Ge/Ti co-substituted Pca2₁ ZrO2 (Ge on 3.12% of cation sites, Ti on 3.12% of cation sites), stress-free, one quasi-random Zr30GeTiO64 cell
functional: LDA
remark: not checked against measurements
tr(ε∞)/3: 5.54

Ba/Ta co-substituted Pca2₁ Hf0.5Zr0.5O2 (Ba on 6.25% of cation sites, Ta on 12.5% of cation sites), stress-free, one quasi-random Hf13Zr13Ta4Ba2O64 cell
functional: PBEsol
remark: not checked against measurements
tr(ε∞)/3: 5.44

charge-compensated Mg-doped tetragonal Hf0.5Zr0.5O2 (P42/nmc) with Mg on 6.25% of cation sites and vacancies on 3.12% of O sites, clamped to the polar phase's (111) plane at +2% biaxial strain, in its own lowest orientation, one quasi-random Hf15Zr15Mg2O62 cell
functional: LDA
remark: not checked against measurements; the tetragonal cell is distorted, and is tetragonal only on average
tr(ε∞)/3: 5.18

Te-doped tetragonal HfO2 (P42/nmc) with 3.12% of the cation sites substituted, stress-free, one quasi-random Hf31TeO64 cell
functional: r²SCAN+rVV10
remark: not checked against measurements; the tetragonal cell is distorted, and is tetragonal only on average; the cell is held, and may deform if free; the atoms moved further after the cell was relaxed, which leaves some stress
tr(ε∞)/3: 4.82

polar orthorhombic (Pca21) HfO2 with Mn on 3.12% of the cation sites and compensating vacancies on 1.56% of the O sites, stress-free, one quasi-random Hf31MnO63 cell
functional: LDA
remark: not checked against measurements
tr(ε∞)/3: 5.18

polar orthorhombic (Pca21) ZrO2 with Ti on 18.8% of the cation sites, stress-free, one quasi-random Zr26Ti6O64 cell
functional: HSE06
remark: not checked against measurements
tr(ε∞)/3: 4.82

monoclinic ZrO2 (P21/c) with compensating vacancies on 3.12% of the O sites and 6.25 cat.% Sr successively filling adjacent cation planes perpendicular to the b axis of the polar phase, stress-free, Zr30Sr2O62 cell
functional: LDA
remark: not checked against measurements
tr(ε∞)/3: 5.18

monoclinic (P21/c) ZrO2 with Mo on 6.25% of the cation sites and compensating vacancies on 3.12% of the cation sites, stress-free, one quasi-random Zr29Mo2O64 cell
functional: LDA
remark: not checked against measurements
tr(ε∞)/3: 5.52

polar orthorhombic (Pca21) ZrO2 with Sc on 6.25% of the cation sites and Ta on 6.25% of the cation sites, stress-free, one quasi-random Zr28Sc2Ta2O64 cell
functional: r2SCAN
remark: not checked against measurements
tr(ε∞)/3: 5.06

monoclinic (P21/c) Hf0.5Zr0.5O2 with Sc on 6.25% of the cation sites and F on 3.12% of the anion sites, stress-free, one quasi-random Hf15Zr15Sc2O62F2 cell
functional: r²SCAN+rVV10
remark: not checked against measurements
tr(ε∞)/3: 4.66

polar orthorhombic ZrO2 (space group 29) with a cation-site Ge fraction of 6.25%, stress-free, one quasi-random Zr30Ge2O64 cell
functional: LDA
remark: not checked against measurements
tr(ε∞)/3: 5.44

tetragonal (P42/nmc) Hf0.5Zr0.5O2, clamped to the polar phase's (101) plane at +2% biaxial strain, in its own lowest orientation, one quasi-random Hf16Zr16O64 cell
functional: LDA
remark: not checked against measurements; the tetragonal cell is distorted, and is tetragonal only on average
tr(ε∞)/3: 5.34